bare wurtzite ZnO(10-10), ordered monolayer of the phosphonic acid C12H27O3P (R-PO(OH)2 → RPO3H* + H*, R = dodecyl, H* on a surface anion), areal density 2.98 nm⁻², 1-molecule supercell | rev-vdW-DF2 (remark: protons moved, so the layer isn't quite the equation's product) | number of gauche defects in the tails: 0 per cell | avg. no. of bonds to substrate: 2 per molecule | mean bond length between adsorbate O and surface Zn: 1.92 Å
F⁺ fragment ion production via e⁻ + SrF<sub>2</sub> → SrF + F⁺ + 2e⁻ in the gas phase | ωB97M-V//ωB97X-D3(BJ) (remark: not checked against measurements) | thermochemical threshold at 0 K: 23.37 eV
face-centered cubic Rh, vacancy-assisted diffusion of substitutional tantalum on rhodium sites, path: the lowest for long-range travel | PBEsol | diffusion barrier: 2.01 eV
gaseous trimethoxy(propyl)silane (Si(nPr)(OMe)3), C atom (bonded to 2 H and 2 C), isolated gas-phase molecule | PBEsol ΔSCF on r²SCAN+rVV10 geometries | E<sub>B</sub>(C 1s) (E<sub>vac</sub> = 0, calibrated to one experimental line): 290.63 eV | ΔBE(C 1s) vs. gas-phase CH<sub>4</sub> (reference C bonded to 4 H): -0.21 eV
gaseous NiH(acac)⁺, doublet, cation of: (acetylacetonato)hydridonickel | ωB97X-D3(BJ) | ZPE correction: 3.282 eV
CH<sub>2</sub>CCH<sub>2</sub> adsorbed on the Ru(0001) surface | r²SCAN+rVV10//rev-vdW-DF2 (remark: the same calculation in rev-vdW-DF2 missed its lab check) | ΔE<sub>ads</sub> (negative for stable adsorption): -2.88 eV | formation energy w.r.t. CH<sub>4</sub>(g) + H<sub>2</sub>(g): 2.32 eV
SrCo2Al9 (P6/mmm), r2SCAN structure | r²SCAN with spin–orbit coupling | mean Fermi velocity v<sub>F</sub>: 7.59 ×10⁵ m/s
vacuum-separated HfO<sub>2</sub> (011) slab containing 4 cation planes and constructed from the non-centrosymmetric orthorhombic structure (space group Pca2_1), polarization along c, per 37 Å² cell: 3 H<sub>2</sub>O on each side, 1 H⁺ removed from the positive side and added to the negative side | r²SCAN+rVV10 (remark: not checked against measurements) | ⟨d<sub>M</sub>–O⟩ for μ_3-O at the negative polar surface: 2.09 Å | mean Bader charge q<sub>B</sub> of oxygen with 3 cation neighbours at the negatively polarised face: -1.31 e | d<sub>avg</sub>(OH–cation) for 1-coordinate OH at the negative polar surface: 2.08 Å | mean atoms-in-molecules (AIM) charge of OH linked to 1 cation on the negatively poled face: -0.67 e | d<sub>avg</sub>(OH–cation) for 2-fold coordination at the negative polar surface: 2.20 Å | average Bader charge q<sub>B</sub> of OH bridging 2 cations on the negatively polarised face: -0.71 e